Computed values

solid Ru(C5H4SiMe3)2 (C5H4SiMe3 has SMILES C[Si](C)(C)c1cc[cH-]c1), molecular crystal, space group P21/c, 2 formula units per primitive cell, hypothetical packing copied from the Fe analogue by rev-vdW-DF2 => mean Ru-C bond length 2.192 Å, closest intermolecular H···H contact 2.24 Å, minimum intermolecular C–H distance 2.87 Å, closest intermolecular C···C contact 3.59 Å
solid Ru(C12H13)(C5Me5) (C12H13 has SMILES CC1(C)C=CC=C2C=CC=C[C-]21), molecular crystal, space group P21/c, 4 formula units per primitive cell by rev-vdW-DF2 => mean Ru-C bond length 2.207 Å, minimum intermolecular C–H distance 2.68 Å, closest intermolecular H···H contact 2.29 Å, closest intermolecular C···C contact 3.48 Å